Mn2FeNi (space group I-4m2), Co substituting for Mn (site 1 of 2), 1 in 16 by PBEsol (remark: doubtful: it relaxed to a cell whose proportions differ from the given one's by over 8%) → density of states within about 0.4 eV of the Fermi level 1.028 states/eV per atom, spin polarisation near the Fermi level -4.70 %, net spin moment of the cell 15.82 μB, largest spin moment on one atom 2.095 μB
CoVO4(100) surface (space group #12), 16.6 Å thick film by r²SCAN+rVV10 → calculated smallest direct gap 1.056 eV
ordered LaNi2In0.5Ga1.5 (space group #115), neutral lanthanum self-interstitial (La_i), simulation box of 30 atoms by rev-vdW-DF2 → density of states within about 0.4 eV of the Fermi level 0.618 states/eV per atom
Rh6BSn4 (space group #194), neutral missing tin atom (V_Sn) (site 1 of 3), simulation box of 44 atoms by r²SCAN-L → density of states within about 0.4 eV of the Fermi level 0.447 states/eV per atom
AlSiO3 (space group P-31m), (10-10) surface, 16.4 Å film by rev-vdW-DF2 → ionization potential 6.1 eV
theta-Al2Cu, magnesium incorporated on the copper sublattice (Mg_Cu), 6.25% Mg doping by HSE06 (remark: doubtful: the k-mesh, or the interpolation on it, may be too coarse) → density of states within about 0.4 eV of the Fermi level 0.286 states/eV per atom
purple plague (AuAl2), iridium incorporated on the aluminum sublattice (Ir_Al), 1 out of 16 by r2SCAN → density of states within about 0.4 eV of the Fermi level 0.335 states/eV per atom
LaYGe3(001) surface (space group #63), 8.0 Å thick film by HSE06 → work function 3.6 eV
β-U2N3(0001) surface, 11.3 Å thick film by PBEsol+SOC → net moment 0.5 μB per atom
CoPd2Al3 (space group #123), gold incorporated on the cobalt sublattice (Au_Co), 1 out of 4 by SevenNet-l3i5 (machine-learned potential) (remark: doubtful: it relaxed to a cell whose proportions differ from the given one's by over 8%) → substitution energy 0.9 eV
Mg2C3 (space group Pnnm), (001) surface, 3.7 Å film by PBEsol → electron affinity 2.4 eV
Mg3IrAu2 (space group P4/mmm), (101) surface, 15.0 Å film by HSE06 → density of states within about 0.2 eV of the Fermi level 0.298 states/eV per atom
Fe2CoPd3(110) surface (space group #123), 7.5 Å thick film by PBEsol → net moment 1.5 μB per atom
CoNiAs (space group #62), neutral arsenic-on-cobalt antisite (As_Co), simulation box of 24 atoms by v2-sregTM → density of states within about 0.4 eV of the Fermi level 0.661 states/eV per atom
TiRuRhZn (space group #216) by PBEsol (remark: without LO-TO splitting) → top optical phonon 218 cm⁻¹
TiTaSn4 (space group #140), bismuth incorporated on the tantalum sublattice (Bi_Ta), 1 out of 4 by r2SCAN → density of states within about 0.4 eV of the Fermi level 0.580 states/eV per atom
TiNb2 (space group I4/mmm), neutral Nb-on-Ti antisite, 27-atom cell by AM05 → density of states within about 0.4 eV of the Fermi level 1.566 states/eV per atom
BiSO3F (space group P21/m), (010) surface, 14.2 Å film by PBEsol → surface energy 0.3 J/m²
Al2BAs3 (space group #119), neutral missing aluminum atom (V_Al), simulation box of 30 atoms by optPBE-vdW (remark: doubtful: the moment doesn't fit the electron count, so bands are partly filled on this k-mesh) → net spin moment of the cell 0.821 μB, largest spin moment on one atom 0.095 μB
SrAuBi2, (100) surface slab, ~7 Å thick, indexed on the ordered crystal's axes, outermost Sr replaced by Eu by r2SCAN (remark: doubtful) → density of states within about 0.2 eV of the Fermi level 0.671 states/eV per atom
RhPt3Al4 (space group #146), palladium incorporated on the platinum sublattice (Pd_Pt), 1 out of 12 by rev-vdW-DF2 → density of states within about 0.4 eV of the Fermi level 0.412 states/eV per atom
RbC2O2 (space group #2), silicon incorporated on the carbon sublattice (Si_C), 1 out of 12 by PBEsol (remark: doubtful: it relaxed to a cell whose proportions differ from the given one's by over 8%) → substitution energy 0.1 eV
D019 Ni3Sn, beryllium incorporated on the tin sublattice (Be_Sn), 1 out of 6 by HSE06 → density of states within about 0.4 eV of the Fermi level 0.464 states/eV per atom
Ag2Se(010) surface (space group #62), 9.6 Å thick film by HSE06 → ionization potential 5.9 eV